{"compound": "amorphous indium zinc oxide with an atomic In:Zn ratio of 5:1", "system": "O atom (bonded to 2 In and 2 Zn; 3.13 Å from the defect) at interstitial H (charge -1; as H on metal; nearest metals Zn at 1.7 Å, In at 1.9 Å, In at 2.3 Å, In at 3.1 Å and In at 3.4 Å)", "method": "HSE06 on r2SCAN geometries", "remark": "such values missed their lab check; a learned potential made the glass; usually not the lowest form at this charge", "quadrupole coupling C_Q of ¹⁷O [MHz]": -3.40}
{"compound": "amorphous indium zinc oxide with an atomic In:Zn ratio of 1:5", "system": "O atom (bonded to 1 In and 3 Zn; 3.86 Å from the defect) at an O vacancy holding one H (charge +1; as H on metal; the missing O was bonded to 2 In and 2 Zn; nearest metals Zn at 2.0 Å, In at 2.2 Å, Zn at 2.3 Å, In at 2.4 Å and In at 2.8 Å)", "method": "LAK on r2SCAN geometries", "remark": "such values missed their lab check; a learned potential made the glass; the sign means little, as η is near 1", "quadrupole coupling C_Q of ¹⁷O [MHz]": 2.98}
{"compound": "amorphous oxide with a metal composition of In:Ga:Zn = 1:2:1", "system": "O atom (bonded to 2 In and 2 Zn; 3.00 Å from the defect) at interstitial H (charge -1; as H on metal; nearest metals In at 1.7 Å, Ga at 1.8 Å, Ga at 2.5 Å, Zn at 3.1 Å and Ga at 3.4 Å)", "method": "HSE06 on r2SCAN geometries", "remark": "such values missed their lab check; a learned potential made the glass; usually not the lowest form at this charge; includes a lasting rearrangement of the glass", "quadrupole coupling C_Q of ¹⁷O [MHz]": -2.06}
{"compound": "amorphous indium gallium oxide with an atomic In:Ga ratio of 2:1", "system": "O atom (bonded to 3 In; to 3 In and 1 Ga without the defect; 1.87 Å from the defect) at an O vacancy (charge +2; the missing O was bonded to 2 In and 2 Ga; nearest metals In at 1.8 Å, Ga at 2.1 Å, In at 2.2 Å, Ga at 2.6 Å and Ga at 3.4 Å)", "method": "HSE06 on r2SCAN geometries", "remark": "such values missed their lab check; a learned potential made the glass; includes a lasting rearrangement of the glass", "quadrupole coupling C_Q of ¹⁷O [MHz]": 4.76}
{"compound": "amorphous Ga-Zn oxide (Ga:Zn = 2:1)", "system": "O atom (bonded to 2 Ga and 1 Zn; 3.08 Å from the defect) at an O vacancy holding two H (charge +2; as one H on metal and a hydroxyl; the missing O was bonded to 2 Ga and 1 Zn; nearest metals Zn at 1.7 Å, Ga at 1.8 Å, Ga at 3.1 Å, Ga at 3.3 Å and Ga at 3.3 Å)", "method": "LAK on r2SCAN geometries", "remark": "such values missed their lab check; a learned potential made the glass; includes a lasting rearrangement of the glass", "quadrupole coupling C_Q of ¹⁷O [MHz]": 3.70}
{"compound": "amorphous indium zinc oxide with an atomic In:Zn ratio of 2:1", "system": "O atom (bonded to 4 In at 2.09 to 2.27 Å), defect-free, quenched sample 8", "method": "r2SCAN", "remark": "such values missed their lab check; a learned potential made the glass", "quadrupole coupling C_Q of ¹⁷O [MHz]": -1.67, "field-gradient asymmetry η": 0.47}
{"compound": "amorphous Ga-Zn oxide (Ga:Zn = 1:2)", "system": "O atom (bonded to 1 Ga and 3 Zn at 1.93 to 2.07 Å), defect-free, quenched sample 7", "method": "r2SCAN", "remark": "such values missed their lab check; a learned potential made the glass", "quadrupole coupling C_Q of ¹⁷O [MHz]": -1.38, "field-gradient asymmetry η": 0.37}
{"compound": "amorphous-phase InGaZnO4", "system": "O atom (bonded to 1 In, 1 Ga and 1 Zn; 2.69 Å from the defect) at interstitial H (charge -1; as H on metal; nearest metals In at 1.8 Å, In at 2.2 Å, Zn at 2.4 Å, Ga at 3.1 Å and Ga at 3.3 Å)", "method": "HSE06 on r2SCAN geometries", "remark": "such values missed their lab check; a learned potential made the glass; usually not the lowest form at this charge; includes a lasting rearrangement of the glass", "quadrupole coupling C_Q of ¹⁷O [MHz]": 6.05}
{"compound": "amorphous oxide with a metal composition of In:Ga:Zn = 2:3:1", "system": "O atom (bonded to 1 In and 2 Ga; 2.86 Å from the defect) at interstitial H (charge -1; as H on metal; nearest metals Ga at 1.9 Å, In at 1.9 Å, Ga at 3.0 Å, Ga at 3.2 Å and Ga at 3.3 Å)", "method": "r2SCAN", "remark": "such values missed their lab check; a learned potential made the glass; usually not the lowest form at this charge", "quadrupole coupling C_Q of ¹⁷O [MHz]": 4.94, "field-gradient asymmetry η": 0.15}
{"compound": "amorphous gallium zinc oxide with an atomic Ga:Zn ratio of 5:1", "system": "O atom (bonded to 3 Ga at 1.86 to 1.96 Å), defect-free, quenched sample 7", "method": "r2SCAN", "remark": "such values missed their lab check; a learned potential made the glass", "quadrupole coupling C_Q of ¹⁷O [MHz]": 6.95, "field-gradient asymmetry η": 0.17}
{"compound": "amorphous indium zinc oxide with an atomic In:Zn ratio of 1:2", "system": "O atom (bonded to 2 In and 2 Zn at 1.99 to 2.11 Å), defect-free, quenched sample 6", "method": "r2SCAN", "remark": "such values missed their lab check; a learned potential made the glass; the sign means little, as η is near 1", "quadrupole coupling C_Q of ¹⁷O [MHz]": 2.61, "field-gradient asymmetry η": 0.90}
{"compound": "amorphous oxide with a metal composition of In:Ga:Zn = 3:2:1", "system": "O atom (bonded to 1 In, 1 Ga and 2 Zn; 2.82 Å from the defect) at interstitial H (charge +1; as a hydroxyl; nearest metals Zn at 2.4 Å, Ga at 2.5 Å, Zn at 2.5 Å, In at 2.9 Å and In at 3.1 Å)", "method": "r2SCAN", "remark": "such values missed their lab check; a learned potential made the glass", "quadrupole coupling C_Q of ¹⁷O [MHz]": -3.05, "field-gradient asymmetry η": 0.81}